Simulation summary

crystal; symmetry; system; method; calculated band-gap energy [eV]; observed
AlClF4; P21/c; -; HSE06; 5.0; -
half-Heusler MgLiSb; -; -; HSE06; 1.7; -
K2SiC23NPF12; P1; -; HSE06; 0.3; -
yttrium titanium fluoride (Y4TiF16); P-1; -; r²SCAN+rVV10; 4.4; -
scandium indium antimonide (ScInSb2); Pc; no spin; r²SCAN+rVV10; 0.0; -
cesium rubidium oxide (CsRbO); R-3m; -; GW (G0W0 from HSE06); 2.5; -
CZGeS; P-42m; -; HSE06; 1.0; Cu2ZnGeS4 (orthorhombic, Pmn21): band gap = 2.04 eV
Ba2Cs2OTe2; I4/mmm; -; r2SCAN; 2.8; -
IrO2H; Pmn21; -; HSE06; 3.1; -
ZnV5P4O16; C2/m; -; r²SCAN+U; 2.5; -
lanthanum yttrium oxide (La4Y2O9); C2/m; -; r²SCANh; 4.8; -
nickel gallium phosphide (Ni3GaP3); Pmm2; -; r²SCAN+rVV10; 0.0; -